Computed values

Formula  Case  Functional  Remark  Specific resistance [fΩ m²]  Mean electron reflection probability (incident from the lower Cu) [%]  Mean electron reflection probability (incident from the upper Al3Zr) [%]  Landauer conductance per area [×10¹⁵ S/m²]
fcc Cu(111) / D023 Al3Zr(114) junction  bottom-to-top order, 22:2 surface-cell match, maximum strain 2.1%, 7° twist between close-packed rows of successive crystals  r2SCAN + Landauer transport  this method missed its lab check on sharp joins of pure metals; an idealized interface  1.73  74.5  23.8  0.2846